Computed values

## bare Pt(111), one impact of a neutral 14.3 eV Xe atom, incident at 45° from the normal, on a line that passes 1.37 Å from Pt at the top and 0.74 Å from Pt at the top, slab at 0 K
r2SCAN molecular dynamics results
remark: one trajectory, not a mean
maximum depth reached by the incident Xe (zero at the highest slab atom, positive into the slab): -1.80 angstrom
distance of closest approach between the projectile and any Pt atom: 2.02 angstrom
highest single-atom platinum recoil energy in the target: 3.64 eV